First-principles data

ωB97M-V//r²SCAN+rVV10 predicts that the reaction Ru(tmm)(CO)3 → Ru(tmm)(CO)2* + CO (Ru(tmm)(CO)3 = tricarbonyl(trimethylenemethane)ruthenium) on a-HfO2 (F coverage: 6.7 nm⁻²) (1.19 nm² cell) (remark: r2SCAN+rVV10 missed its lab check on barriers; one patch of a glass that a learned potential made; the slab has a lower form) has a surface reaction barrier starting from the adsorbed state of 1.84 eV and an apparent barrier (transition state vs. separated reactants) of 0.75 eV. optB88-vdW//r²SCAN+rVV10 gives the reaction AlH3(NMe3) → AlH3* + NMe3 (AlH3(NMe3) = trihydrido(trimethylamine)aluminium) on amorphous SiO2 with 4.1 OH/nm² (1.45 nm² cell) (remark: r2SCAN+rVV10 missed its lab check on barriers; one patch of a glass that a learned potential made; the saddle may be that of another motion; the slab has a lower form) a surface reaction barrier starting from the adsorbed state of 0.86 eV and an apparent barrier (transition state vs. separated reactants) of -0.51 eV. RPBE//r²SCAN+rVV10 gives the reaction Mn(EtCp)2 → C14H17Mn* + H* (by C-H scission, on the surface's metal atoms; Mn(EtCp)2 = bis(ethylcyclopentadienyl)manganese) on bare TiN(100) (1.16 nm² cell) (remark: r2SCAN+rVV10 missed its lab check on barriers; crowded by its periodic images; the adsorbed molecule has a nearly broken bond) a surface reaction barrier starting from the adsorbed state of -0.12 eV. rev-vdW-DF2//r²SCAN+rVV10 predicts that the reaction Si-H* + MoCl5 → Si-MoCl4* + HCl on Si(100)-2×1 fully covered by H–Si–Si–OH dimers with the same orientation along the row (1.18 nm² cell) (remark: r2SCAN+rVV10 missed its lab check on barriers; a lower path may exist; a lower, reacted state exists; includes a surface proton's move) has a surface reaction barrier starting from the adsorbed state of 1.47 eV.